Calculated properties

r2SCAN gives Ag3(HSeO4)(SeO4) (Cc) a net spin moment of 0.00 μB/atom.
r2SCAN gives Mn2IrPd2Zn (P4/mmm) a heat of formation of -0.41 eV per atom.
r2SCAN+U gives CuNi2PtO5 (P2/m) a maximum local magnetic moment of 1.66 μ_B, a magnetization of 0.06 T and a lowest energy among non-FM spin configurations, referenced to FM of -96 meV per magnetic atom.
r2SCAN+DMFT at 600 K with a fixed double counting, paramagnetic predicts that Ni4Pd13Sn3 (P4/mmm) (double counting: fixed, bands: r2scan, kelvin: 600) has a DMFT gap in the paramagnetic phase of 0.0 eV, a largest dynamically screened local magnetic moment along a single axis in the paramagnetic phase (DMFT) of 0.59 μ_B and a largest equal-time local moment along one axis in DMFT of 1.05 μ_B.